Calculated properties

O vacancy with extra H and F, near the a-HfO₂/a-SiO₂ interface, at a depth of 1.2 Å in amorphous HfO₂ from interface 1 by HISS (remark: one site in one model; shallow levels aren't counted) => stable charge state at the VBM of amorphous HfO₂ 2 e, equilibrium charge state at EF = EC in a-HfO₂ 0.00 e